{"compound": "(110) face of bare tungsten", "system": "ordered monolayer of the phosphonic acid C12H24F3O3P (R-PO(OH)2 → RPO3H* + ½ H2, R = 12,12,12-trifluorododecyl), 3.54 molecules per nm², 1 per cell", "method": "optB88-vdW on rev-vdW-DF2 geometries", "remark": "this kind of calculation missed its lab check; such changes were mostly too negative; noisy by about 0.05 eV", "change in work function on coating [eV]": -1.33}
{"compound": "low-density amorphous structure of InGaZnO4 at 4.75 grams per cubic centimetre", "system": "O atom (bonded to 3 Ga; 2.81 Å from the defect) at interstitial H (charge -1; as H on metal; nearest metals Ga at 1.5 Å, Ga at 3.6 Å, Ga at 3.6 Å and Zn at 3.9 Å)", "method": "r²SCAN", "remark": "such values missed their lab check; a learned potential made the glass; usually not the lowest form at this charge", "quadrupole coupling C_Q of ¹⁷O [MHz]": 5.56, "field-gradient asymmetry η": 0.47}
{"compound": "rhombohedral Sb2Te3", "system": "boron at the tellurium position, on the 6c site with 3 Sb neighbours at a mean 3.00 Å", "method": "r2SCAN+rVV10", "remark": "this charge state isn't settled", "local moment on the B atom (charge -2, in its PAW sphere) [μB]": 0.24}
{"compound": "decomposition of Si3H8* to SiH3SiHSiH3* + H* over silicon-terminated tetragonal MoSi2(112) with preadsorbed oxygen (12.1 atoms/nm²)", "system": "1.24 nm² cell", "method": "optB88-vdW//rev-vdW-DF2", "remark": "the same calculation in rev-vdW-DF2 missed its lab check on clean surfaces' barriers; the layer has a lower arrangement that the search missed; the surface itself rearranges; may include a further rebuilding of the surface; it binds differently on the clean surface", "energy of the transition state less that on the clean surface, both relative to the gas [eV]": 0.57}
{"compound": "the reaction Al(N(CH3)2)3Cl* → Al(N(CH3)2)3* + Cl* on Al-terminated γ-TiAl(110)", "method": "r2SCAN+rVV10//rev-vdW-DF2", "remark": "this method puts whole depositions too far uphill; the slab's lower magnetic state isn't used", "reaction energy (each species adsorbed separately) [eV]": 0.15}
{"compound": "reaction Mo((CH3)3CN)2(N(CH3)2)* → Mo((CH3)3CN)(N(CH3)2)* + (CH3)3CN* on Mo(110)", "method": "harmonic transition-state theory on optB88-vdW//rev-vdW-DF2", "remark": "the same calculation in rev-vdW-DF2 missed its lab check on barriers; the saddle has no imaginary mode on a rigid slab", "log10 of the forward rate constant in s⁻¹ (200 °C)": 8.7, "log10 of the forward rate constant in s⁻¹ (300 °C)": 9.4, "log10 of the forward rate constant in s⁻¹ (400 °C)": 9.9, "log10 of the backward rate constant in s⁻¹ (300 °C, per site at unit coverages)": -0.8}
{"compound": "a-SiO2, surface OH number density = 4.1 per nm²", "system": "etch step (*O)3Si(OH) + HF(g) → (*O)2SiF(OH) + *OH (HF breaking the Si-O back bond, with a neighbouring group of the surface as the proton's relay), at a site where one Si atom starts bonded to O at 1.59, O at 1.61, O at 1.64, O at 1.65 Å, 1.45 nm² cell", "method": "r2SCAN+rVV10", "remark": "one patch of a glass that a learned potential made; one site of one small amorphous model; the surface is metastable, as it has a lower form", "length of the new Si-F bond in the product [Å]": 1.59, "length of the new O-H bond in the product (shorter of two) [Å]": 0.96, "length of the new O-H bond in the product (longer of two) [Å]": 0.97}
{"compound": "4H-SiC", "space_group": "P63mc", "system": "boron interstitial defect, net spin 0 μB at charge +3 and 1 μB at charge +2, in a metastable form at charge +3", "method": "DD-r2SCAN", "remark": "such barriers missed their lab check, and real ones can be far lower", "Marcus capture barrier (electron capture at charge +3) [eV]": 2.07, "classical capture barrier from the configuration-coordinate curves (hole capture at charge +2) [eV]": 0.04, "Marcus capture barrier (hole capture at charge +2) [eV]": 0.04}
{"compound": "Li2RhGa", "space_group": "F-43m", "method": "r2SCAN + spin-orbit coupling + Boltzmann transport", "remark": "the same calculation in r2SCAN missed its lab check", "phonon-limited resistivity at 295 K [μΩ cm]": 8.33, "phonon-limited resistivity at 373 K [μΩ cm]": 10.8, "phonon-limited resistivity at 673 K [μΩ cm]": 20.3}
{"compound": "monoclinic HfO2", "system": "osmium at the hafnium position, net spin 0 μB at charge -2 and 1 μB at charge -3", "method": "HSE06", "remark": "one charge is never the lowest (negative U)", "transition level above valence band (-2/-3) [eV]": 5.05, "transition level below conduction band (-2/-3) [eV]": 0.67}
{"compound": "wurtzite AlN", "space_group": "P63mc", "system": "interstitial Au", "method": "DD-RSH-CAM", "distance from the Au atom to its nearest neighbour, N (charge +3) [Å]": 2.16, "distance from the Au atom to its nearest neighbour, N (charge +2) [Å]": 1.98, "distance from the Au atom to its nearest neighbour, N (charge +1) [Å]": 1.96, "distance from the Au atom to its nearest neighbour, N (charge -1) [Å]": 2.11}
{"compound": "Ca_ad on the Si-terminated (0001) surface of CaSi2 (R-3m)", "system": "ideal cut, lowest-energy termination", "method": "r²SCAN", "remark": "not checked against measurements; this ideal face wouldn't be stable in equilibrium", "Vineyard attempt frequency [THz]": 3.5, "magnitude of the saddle's imaginary frequency [THz]": 2.7}
{"compound": "gas-phase electron-impact dissociative ionization WOF4(AsH3) + e⁻ → AsH3⁺ + WOF4 + 2e⁻", "method": "ωB97M-V//ωB97X-D3(BJ)", "remark": "not checked against measurements", "thermochemical threshold energy at 0 K [eV]": 10.06}
{"compound": "non-crystalline In–Ga–Zn oxide with [In]:[Ga]:[Zn] = 1:1:4", "system": "O atom (neighbours Ga at 1.82 Å (which has 4 O), Zn at 1.98 Å (4 O), Zn at 2.04 Å (4 O), Zn at 2.13 Å (5 O)), defect-free, quenched sample 3", "method": "r²SCAN", "remark": "not checked against measurements; a learned potential made the glass", "initial-state O 1s binding-energy shift (relative to its element's mean in the defect-free film) [eV]": 0.20}
{"compound": "gaseous Mo(iPrCp)H2⁻", "system": "anion of: dihydrido(isopropylcyclopentadienyl)molybdenum", "method": "ωB97M-V//ωB97X-D3(BJ)", "remark": "a ground state's spin is unsure", "ground-state spin multiplicity": 5}
{"compound": "Nb5P3", "space_group": "Pnma", "method": "rev-vdW-DF2", "remark": "not checked against measurements", "harmonic enthalpy of formation at 298 K (from solid Nb and black phosphorus) [eV/atom]": -0.911}
{"compound": "6-layer stack of InSe in AbbA BccB AbbA BccB AbbA BccB stacking", "system": "sites lettered from the bottom, anions in capitals", "method": "HSE06 on r2SCAN+rVV10 geometries", "remark": "not checked against measurements", "valence band maximum relative to the vacuum above (at Γ) [eV]": -5.846, "share of the valence band maximum on layer 1 from the bottom [%]": 7, "share of the valence band maximum on layer 2 from the bottom [%]": 17, "share of the valence band maximum on layer 3 from the bottom [%]": 26, "share of the valence band maximum on layer 4 from the bottom [%]": 25, "share of the valence band maximum on layer 5 from the bottom [%]": 18}
{"compound": "reaction of the OH⁻ anion with SiH2(OH)–Ge(GeH3)3 (model compound for SiGe) that cleaves the Si–Ge linkage in water", "system": "3 further explicit waters, etchant at 1 mol/L, associative path", "method": "ωB97M-V/SMD//B3LYP-D4", "remark": "this method missed its lab check; the change with temperature is unreliable; ωB97M-V's barriers for Ge and SiGe are far above those from measured etch rates", "Gibbs energy barrier at 80 °C (largest rise from the reactants or any minimum reached first) [kJ/mol]": 54.5, "log10 of the Eyring rate per bond in s⁻¹ (80 °C, 1 mol/L of etchant)": 4.8}
{"compound": "aqueous cleavage of the B-O bond of B(OH)2-OSi(OH)3 (a cluster model of borosilicate glass) by F⁻ with NH4⁺", "system": "3 further explicit waters, etchant at 1 mol/L, its parts already together, associative path", "method": "PBE0-D3(BJ)/SMD//B3LYP-D4", "remark": "this method missed its lab check; the change with temperature is unreliable", "log10 of the Eyring rate per bond in s⁻¹ (80 °C, 1 mol/L of preassociated etchant)": 2.7}
{"compound": "theta-Al2O3", "system": "vacancy-assisted diffusion of substitutional gallium on aluminum sites, path: the lowest for long-range travel along one line, charge -3", "method": "PBEsol", "remark": "a rival form or path lies close; not checked against measurements", "lowest principal value of the saddle's elastic dipole less the ground state's orientation average (positive if it expands the crystal) [eV]": -5.7, "middle principal value of the saddle's elastic dipole less the ground state's orientation average (positive if it expands the crystal) [eV]": -4.4, "highest principal value of the saddle's elastic dipole less the ground state's orientation average (positive if it expands the crystal) [eV]": 5.3}
{"compound": "gaseous Ru(EtCp)Et(CO)⁺", "system": "doublet, cation of: carbonyl(ethyl)(ethylcyclopentadienyl)ruthenium", "method": "ωB97X-D3(BJ)", "shortest Ru-C distance (center to ligand) [Å]": 1.928, "longest Ru-C distance (center to ligand) [Å]": 2.266, "C-Ru-C angle [degrees]": 85, "smallest C-Ru-EtCp angle [degrees]": 120, "largest C-Ru-EtCp angle [degrees]": 128}
{"compound": "Pd", "space_group": "Fm-3m", "system": "Mg_Pd at the 1/2⟨110⟩ edge dislocation, Burgers vector 1/2⟨110⟩, line along ⟨112⟩, glide plane (111), one defect per 9.5 Å of line", "method": "PBEsol", "distance from Mg to its nearest atom (at the core) [Å]": 2.64, "Löwdin charge of Mg (at the core) [e]": 1.14, "distance of its best site from the core's centre [Å]": 2.4, "excess Voronoi volume of its best site in the clean core [%]": 5.4}
{"compound": "wurtzite GaN", "space_group": "P63mc", "system": "interstitial F next to interstitial H, charge 0, Cs symmetry, local vibrational mode: the 2nd highest of 8, a bend or wag of H across its bond to N", "method": "HSE06 at r2SCAN's lattice", "harmonic wavenumber [cm-1]": 1015}
{"compound": "gaseous SbH2Cl", "system": "name: chlorodihydridoantimony", "method": "ωB97M-V without VV10//ωB97X-D3(BJ)", "remark": "not checked against measurements", "mean static electronic polarizability [Å³]": 8.59}
{"compound": "dissociative electron attachment to gas-phase RuS3 yielding S⁻ and RuS2", "method": "r2SCAN-D4//ωB97X-D3(BJ)", "remark": "not checked against measurements; the double hybrid and the other functionals disagree; a ground state's spin is unsure", "thermochemical threshold energy at 0 K [eV]": 2.05}
{"compound": "Si–O scission (cluster: Si(OSiH3)2(CH3)-OSiH3, model for: low-k SiCOH, etchant: aq. H3PO4 with H3O⁺)", "system": "3 further explicit waters, etchant at 1 mol/L, its parts already together, direct path with no adduct", "method": "LC-ωPBE-D3(BJ)/SMD//B3LYP-D4", "remark": "this method missed its lab check", "Gibbs energy of the reactant complex relative to the separated reactants (25 °C) [kJ/mol]": 24.0, "Gibbs energy of the transition state relative to the separated reactants (Si-O forms, Si-O breaks and 2 H transfers, 25 °C) [kJ/mol]": 64.2, "Gibbs energy of the product complex relative to the separated reactants (25 °C) [kJ/mol]": 22.4}
{"compound": "HF-covered GaAs(110) (2.2 HF/nm², initially bare)", "system": "1.35 nm² cell", "method": "r2SCAN+rVV10", "remark": "from a provisional projection", "mean ICOHP of the intact back bonds to As before the modification (surface Ga bonded to 1 F of the added atoms) [eV]": -5.45, "mean ICOHP of the intact back bonds to As after the modification (surface Ga bonded to 1 F of the added atoms) [eV]": -4.93}
{"compound": "freestanding (011)-oriented ZrO2 thin film 8 cation layers thick, cut from the ferroelectric orthorhombic Pca2_1 phase", "system": "polar axis c, in-plane lattice relaxed, with areas as cut, with 1 × (OH⁻ added on the positive face and H⁺ added on the negative face) per 38 Å² cell", "method": "HSE06 on r2SCAN+rVV10 geometries", "remark": "not checked against measurements; sensitive to the arrangement of H; the k-mesh can miss a band edge", "ionisation energy (polarization's positive face) [eV]": 7.82, "ionisation energy (polarization's negative face) [eV]": 6.82, "electron affinity (polarization's positive face) [eV]": 2.66, "electron affinity (polarization's negative face) [eV]": 1.66, "calculated band gap (counting any surface states) [eV]": 5.2}
{"compound": "gaseous OsMe2⁻", "system": "quartet, anion of: dimethylosmium", "method": "ωB97X-D3(BJ)", "Hirshfeld charge on the Os atom [e]": -0.18, "Hirshfeld charge on each methyl ligand [e]": -0.41, "Hirshfeld spin population on the Os atom": 2.83, "Hirshfeld spin population on each methyl ligand": 0.08}
{"compound": "SnS-type GeS monolayer", "system": "at +1% biaxial strain, relaxed from a polar start", "method": "r²SCAN", "remark": "not checked against measurements", "valence band maximum relative to the vacuum above [eV]": -5.378, "conduction band minimum relative to the vacuum above [eV]": -3.271}
{"compound": "HfCl4 adsorbed on a free monolayer of WSe2", "system": "coverage 0.66 per nm², intact", "method": "HSE06-D3//r2SCAN+rVV10", "remark": "not checked against measurements", "adsorption energy (negative if bound) [eV]": -0.83}
{"compound": "oxygen vacancy in amorphous Ga2O3", "system": "180-atom sample no. 3, Fermi level at the conduction band minimum, against ½O2", "method": "DD-PBE0", "remark": "a learned potential made the glass; not checked against measurements", "formation energy at the most stable site (charge +2) [eV]": 4.59, "formation energy at the most stable site (charge 0) [eV]": 3.05}